Simulation summary

| compound | symmetry | system | functional | remark | result |
|---|---|---|---|---|---|
| a-In–Ga–Zn–O with cation ratio In:Ga:Zn = 2:3:1 | - | O atom (bonded to 1 In, 1 Ga and 1 Zn; 2.58 Å from the defect) at an O vacancy holding one H (charge -1; as H on metal; the missing O was bonded to 1 In, 2 Ga and 1 Zn; nearest metals Zn at 1.6 Å, Ga at 2.0 Å, Ga at 2.1 Å, In at 2.5 Å and Ga at 2.9 Å) | r2SCAN meta-GGA | not checked against measurements; a learned potential made the glass; it may ionize in a larger cell; metals trap two of the electrons, and in HSE06 such forms are almost never as stable as charge +1; without the cell's charged background, about 0.2 eV higher per unit of positive charge; with the core hole its sign may differ | initial-state O 1s binding-energy shift (relative to its element's mean in the defect-free film) -0.09 eV; initial-state O 1s binding-energy shift (relative to the same atom without the defect) 0.23 eV |
| a-InGaO (In:Ga = 1:5) | - | Ga atom (bonded to 5 O; 3.05 Å from the defect) at an O vacancy holding one H (charge -1; as H on metal; the missing O was bonded to 3 Ga; nearest metals Ga at 1.6 Å, Ga at 1.8 Å, Ga at 2.5 Å, Ga at 3.4 Å and Ga at 3.6 Å) | r2SCAN meta-GGA | not checked against measurements; a learned potential made the glass; metals trap two of the electrons, and in HSE06 such forms are almost never as stable as charge +1; without the cell's charged background, about 0.2 eV higher per unit of positive charge; with the core hole its sign may differ | initial-state Ga 1s binding-energy shift (relative to its element's mean in the defect-free film) 0.14 eV; initial-state Ga 1s binding-energy shift (relative to the same atom without the defect) -0.07 eV |
| cubic diamond (carbon) | - | pair made of a substitutional sulfur impurity and hydrogen in an interstitial position, charge 0, spin 1/2, about Cs symmetry, nucleus: C with 4 C at 1.52 to 1.57 Å, 2.48 Å from the atom with the most spin, mean of 2 alike | r2SCAN on HSE06 geometries | in a test radical the isotropic part was over 25% off the all-electron value | isotropic ¹³C hyperfine coupling a 63.8 MHz; axial ¹³C hyperfine coupling b (A∥ = a + 2b) 0.99 MHz |
| hexagonal La2O3 | P-3m1 | Ge on La's site next to Ge on La's site, charge -1, spin 1/2, about C1 symmetry, nucleus: Ge with 3 O at 1.93 to 1.97 Å, part of the defect, 4.18 Å from the atom with the most spin | HSE06 hybrid DFT | this charge is never the stable one; the isotropic part lacks core polarization | isotropic ⁷³Ge hyperfine coupling a -0.25 MHz; axial ⁷³Ge hyperfine coupling b (A∥ = a + 2b) -0.04 MHz |